Compound	Space group	Method	Formation energy [eV/atom]
VCrIr2	P4/mmm	r2SCAN	-0.41
monoclinic ordered Cs₀.₆Rb₀.₄I	C2/m	r²SCAN+rVV10	-1.74